First-principles data

Calculations on the removal of one surface atom as AlF3(g) on AlN(0001) with F at three quarters of a monolayer relative to top Al, after HF adsorption of 2.0 per nm² (1.00 nm² supercell) with rev-vdW-DF2//r2SCAN+rVV10 (remark: not checked against measurements; a rebuilt layer, which a real surface needn't reach; an upper bound; the polar slab has an unscreened field) yield an E_rem, lowest value among the sites found, any ligands sourced from the surface of 4.75 eV.
With rev-vdW-DF2//r2SCAN+rVV10, we obtain for the removal of one surface atom as GeH(g) on Ge(100)-(2×1), with one H on each dimer atom (1.28 nm² cell) (remark: not checked against measurements; an upper bound) an E_rem, lowest value among the sites found, any ligands sourced from the surface of 5.07 eV.
Calculations on the removal of one surface atom as H2O(g) on La2O3 (0001) facet (hexagonal phase, hydroxylated with OH, rearranged) after an areal HCl uptake of 3.3 nm⁻² (1.20 nm² supercell) with HSE06//r2SCAN+rVV10 (remark: not checked against measurements; a rebuilt layer, which a real surface needn't reach; an upper bound) yield an E_rem, lowest value among the sites found, any ligands sourced from the surface of 1.92 eV.
With rev-vdW-DF2//r2SCAN+rVV10, we obtain for the removal of one surface atom as AlBr(g) on initially bare Al(100), after adsorbing 9.4 Br per nm² (1.27 nm² cell) (remark: not checked against measurements; a rebuilt layer, which a real surface needn't reach; an upper bound) an E_rem, lowest value among the sites found, any ligands sourced from the surface of 1.88 eV.
With RPBE//r2SCAN+rVV10, we obtain for the removal of one surface atom as H2O(g) on hydroxylated tetragonal SrTiO3(001) (SrO termination, reconstructed) with Sr-Sr bridging OH and lattice OH, after adsorbing 1.7 HF per nm² (1.21 nm² supercell) (remark: not checked against measurements; an upper bound) an E_rem, lowest value among the sites found, any ligands sourced from the surface of 0.59 eV.
With rev-vdW-DF2//r2SCAN+rVV10, we obtain for the removal of one surface atom as SiI2(g) on Si(111) slab with I surface coverage of 3.9 atoms per square nanometre, built from the bare (2×2) surface with adatoms and rest atoms (1.53 nm² supercell) (remark: not checked against measurements; a rebuilt layer, which a real surface needn't reach; an upper bound) an E_rem, lowest value among the sites found, any ligands sourced from the surface of 4.62 eV.
With r2SCAN+rVV10, we obtain for the removal of one surface atom as InF(g) on initially bare InP(110), after adsorbing 2.7 F per nm² (1.47 nm² cell) (remark: not checked against measurements; a rebuilt layer, which a real surface needn't reach; an upper bound) an E_rem, lowest value among the sites found, any ligands sourced from the surface of 2.85 eV.
With RPBE//r2SCAN+rVV10, we obtain for the removal of one surface atom as MoBr4(g) on Br-covered Mo(100) at a coverage of 7.6 Br atoms/nm², starting from the clean surface (0.79 nm² supercell) (remark: not checked against measurements; an upper bound; r2SCAN+rVV10's magnetism here may be an artefact) an E_rem, lowest value among the sites found, any ligands sourced from the surface of 5.53 eV.